First-principles data

Task: estimate the r2SCAN result for Ti2AlN (space group P6_3/mmc) ((11-20)-plane biaxial strain: +1.5%).
Answer: average DOS within approximately ±0.2 eV of the Fermi level 0.466 states/eV per atom, strain energy 6.585 meV/atom and mean biaxial stress (tension positive) 5.359 GPa

Task: estimate the r2SCAN result for Ir7Ga (space group Fm-3m).
Answer: G_Hill 193.0 GPa, VRH Young's modulus 487.5 GPa, stiffness matrix element C11 539.1 GPa, stiffness matrix element C12 245.1 GPa, stiffness matrix element C44 231.5 GPa and ν_VRH 0.263

Q: What does PBEsol give for TlInF6 (space group R-3) (at the lattice parameters of BiInF6)?
A: The computed bandgap energy is 2.47 eV.

Q: What does HSE06+D3(BJ) give for NbSn2S3Te2Se (space group Cm) (remark: doubtful: it includes the strain energy of another functional's geometry)?
A: The formation energy is -0.35 eV per atom.

Task: estimate the LDA result for CrB-type zirconium monosilicide (-3% uniaxial deformation along [001], cell otherwise fixed).
Answer: average DOS within approximately ±0.2 eV of the Fermi level 0.266 states/eV per atom and average v_F 5.148 10⁵ m/s

Task: estimate the GLLB-SC result for monoclinic gallium(III) sulfide (space group Cc) ((001)-plane biaxial strain: +1.2%).
Answer: computed bandgap energy 3.40 eV
Experimentally, unstrained Ga2S3 (α, monoclinic, Cc) has an optical gap of 3.44 eV.

Task: estimate the DSH result for C10H16N4O4 (space group P2_1/c) (at a pressure of 1 GPa).
Answer: computed bandgap energy 6.99 eV

Task: estimate the LDA result for SnGeTe2 (space group P4/mmm).
Answer: stiffness matrix element C44 23.67 GPa, ν_VRH 0.207, longitudinal sound velocity v_l (polycrystalline) 3.984 km/s, polycrystalline transverse sound velocity 2.422 km/s and θ_D^el 262.2 K